Simulation summary

Q: What does OFR2 give for BiAgMg (P4/nmm, no. 129)?
A: The electronic DOS in a window of about ±0.4 eV centered on the Fermi energy is 0.227 states/eV per atom.